{"formula": "t-Na3SbS4", "xc": "DFT-r2SCAN", "electric field gradient Vzz at Sb [×10²¹ V/m²]": 0.70, "ηQ(Sb)": 0.00, "Sb quadrupolar coupling constant CQ (absolute value) [MHz]": 9.21, "Sb NQR frequency ν_NQR (highest line) [MHz]": 2.76, "electric field gradient Vzz at S [×10²¹ V/m²]": 19.3, "ηQ(S)": 0.08}